Simulation summary

PBE predicts that Li2TaNbO6 (P4/m, No. 83) (at p = 1.5 GPa) has a ΔV/V of -1.012 %.
PBEsol predicts that WMoO6 (P4/mmm, No. 123) (at p = 4 GPa) has a ΔV/V of -1.627 %.
PBEsol predicts that MnRuAs (P-62m) (at 6 GPa) has a ΔV/V of -2.954 %.
PBEsol gives tetragonal zirconium(IV) oxide (at p = 7.5 GPa) a ΔV/V of -3.558 %.
r2SCAN gives Al2BN3 (P3m1, No. 156) (at p = 4 GPa) a ΔV/V of -1.611 %.
PBE gives SrCaAl2O6 (P4/mmm, No. 123) (at p = 6 GPa) a ΔV/V of -3.541 %.
rev-vdW-DF2 gives GaBNP (P3m1, No. 156) (at p = 0.5 GPa) a ΔV/V of -1.236 %.
PBEsol predicts that GdYbAl2O6 (P-3m1) (at 2.5 GPa) has a ΔV/V of -1.288 %.
PBE predicts that CsLiPb2Cl6 (P4/mmm, No. 123) (at p = 1.5 GPa) has a ΔV/V of -6.192 %.
PBEsol gives RbInS2 (I-42d) (at 1.5 GPa) a ΔV/V of -6.307 %.
rev-vdW-DF2 gives WMoS2Te2 (P3m1, No. 156) (at p = 4 GPa) a ΔV/V of -6.749 %.
r2SCAN predicts that CaAl2HfO6 (R32, No. 155) (at p = 7.5 GPa) has a ΔV/V of -3.388 %.